First-principles data

LaAg₂Al₂ [No. 139] by SOGGA (remark: doubtful: it includes the strain energy of another functional's geometry) => E_form -0.33 eV/atom
Y₃Co₂Ni [No. 123] by HSE06 hybrid DFT (remark: doubtful: it includes the strain energy of another functional's geometry) => E_form -0.37 eV/atom
BaZn2Bi2 [P-3m1] by r2SCAN+SOC (remark: doubtful: it includes the strain energy of another functional's geometry) => E_form -0.43 eV/atom
ZnCu₂Al₂Te₆ [No. 1] by DFT (PBEsol) => E_form -0.22 eV/atom
HfPdGe [No. 62] by PET-OMat-S+D3(BJ) (machine-learned potential) => E_form -0.88 eV/atom
Co₃Ni₂Cu₂ [No. 160] by r2SCAN meta-GGA => E_form 0.04 eV/atom
ZrS₂ (zirconium disulfide) [No. 166] by r2SCAN+D3(BJ) => E_form -1.88 eV/atom [expt.: ZrS2 (P-3m1): formation enthalpy = -135.3 kcal/mol (298 K)]
Sr₄PdAu₇Sn₂Ge₆ [No. 121] by HSE06 hybrid DFT (remark: doubtful: it includes the strain energy of another functional's geometry) => E_form -0.52 eV/atom
Ni₂Cu₃AlIn₄ [No. 8] by DFT-LDA (remark: doubtful: it includes the strain energy of another functional's geometry) => E_form -0.15 eV/atom
Rh₃Zn₂Sb [No. 164] by PET-OMAD-S (machine-learned potential) => E_form -0.45 eV/atom
Zr4AuAs [P4/mcc] by OFR2 (remark: doubtful: it includes the strain energy of another functional's geometry) => E_form -0.67 eV/atom
Ti₅Mo [No. 2] by r2SCAN meta-GGA => E_form -0.03 eV/atom
Ga₆Sn [No. 125] by WC (remark: doubtful: it includes the strain energy of another functional's geometry) => E_form 0.01 eV/atom
Nb₄InC₂Bi [No. 187] by DFT-LDA (remark: doubtful: it includes the strain energy of another functional's geometry) => E_form -0.40 eV/atom
V₄FeGe₃ [No. 140] by r2SCAN meta-GGA => E_form -0.33 eV/atom
Sc₂FeCo₃ [No. 194] by r2SCAN meta-GGA (remark: doubtful) => E_form -0.30 eV/atom